First-principles data

compound & symmetry & case & functional & remark & ΔEf [eV] \\
\hline
NbIn & No. 139 & neutral Nb_In center, 24-atom host supercell, Nb-rich regime & HSE06 & doubtful: it includes the strain energy of another functional's geometry & 0.9 \\